{"compound": "a-SiO2 functionalized with OH at 4.1 groups/nm²", "system": "C atom (in C7H20NSi, which has no bond to the surface; bonded to 3 H and Si; one of 3 alike) of reacted SiMe3(NEt2) (turned into C7H20NSi (with H from the slab, with no bond to the surface)), at a coverage of 0.69/nm²", "method": "HSE06 ΔSCF on r2SCAN+rVV10 geometries", "remark": "not checked against measurements; one small patch, and a learned potential made the glass; the surface is metastable, as it has a lower form; other products may be lower", "core-level C 1s binding-energy shift (relative to C bonded to 3 H and Si in gaseous SiMe3(NEt2)) [eV]": 0.49}